Simulation summary

Crystal & Space group & Case & Theory & Strain along the (0001) plane normal [%] \\
\hline
rhombohedral BiFeO3 & R3c & +3.6% biaxial strain in the (0001) plane & DFT-PBEsol & -2.664 \\
4H-silver & P6$_3$/mmc & +2.4% (0001) biaxial strain & DFT-PBEsol & -1.909 \\
Hf$_2$ZrSSe$_5$ & P3m1 & +1.5% (0001) biaxial strain & PBE+D3(BJ) & -0.617 \\
AlCu & P-6m2 & +2.4% (0001) biaxial strain & DFT (LDA) & -1.652 \\
Pb5SSe2Te2 & R3m & +1.2% biaxial strain in the (0001) plane & DFT-PBEsol & -1.328 \\
CaCu5-type lanthanum pentanickel & - & -1.6% (0001) biaxial strain & DFT-PBEsol & 1.160 \\
HfV$_2$C$_2$Si & P3m1 & -1.2% (0001) biaxial strain & DFT-PBE & 1.205 \\
SnSi$_3$ & P3m1 & +0.8% (0001) biaxial strain & DFT-PBE & -0.269 \\
Cu$_2$ZnSnO$_4$ & P-3m1 & +2.25% (0001) biaxial strain & DFT-PBEsol & -1.534 \\
hexagonal cesium magnesium chloride & - & -0.5% (0001) biaxial strain & DFT-PBE & 0.074 \\
In$_2$GaAlO$_6$ & P-6m2 & +0.5% (0001) biaxial strain & DFT-PBEsol & -0.458 \\
InAlPAs & R3m & -1% (0001) biaxial strain & DFT-PBEsol & 0.587 \\